DFT results

adsorbate-free Mo(110), surface Mo atom (bonded to 10 Mo, and to Cl and Si of the adsorbate; 0.1 Å above the adsorbate-free surface's top heavy atom) beside intact adsorbed SiH2Cl2, adsorption density 0.89 nm⁻²
functional: RPBE ΔSCF on r²SCAN+rVV10 geometries
remark: its lab check passed, but had no case like this; at best metastable, as a reacted form is lower
Mo 3d5/2 XPS peak position on a Fermi-referenced binding-energy scale calibrated with one measured line: 227.78 eV
XPS chemical shift of Mo 3d5/2 from the substrate component: -0.12 eV